DFT results

## tetragonal trinickel phosphide, r2SCAN-relaxed structure
HSE06 + Boltzmann transport with a constant mean free path results
remark: the same calculation in r2SCAN missed its lab check; so anisotropic that a polycrystal's value can lie far from the mean
ordinary weak-field Hall coefficient at 295 K (negative if electron-like) (field along a): 0.085 ×10⁻¹⁰ m³/C
ordinary weak-field Hall coefficient at 295 K (negative if electron-like) (field along c): 0.562 ×10⁻¹⁰ m³/C
ordinary weak-field Hall coefficient at 295 K (negative if electron-like) (averaged over directions): 0.244 ×10⁻¹⁰ m³/C

## TaCp adsorbed on Si-terminated TaSi2(10-12)
rev-vdW-DF2 results
shortest bond from adsorbate Ta to surface Si: 2.56 Å
shortest bond from adsorbate Ta to surface Ta: 3.17 Å
longest Ta-C bond length within the adsorbate: 2.43 Å
longest C-C bond length within the adsorbate: 1.43 Å